First-principles data

orthorhombic ZrTi2Co2Si3 [Cmcm]; r²SCAN+rVV10 (remark: doubtful: it includes the strain energy of another functional's geometry); energy of mixing from Zr3Co2Si3 and Ti3Co2Si3 in the Cmcm structure 11.41 meV/atom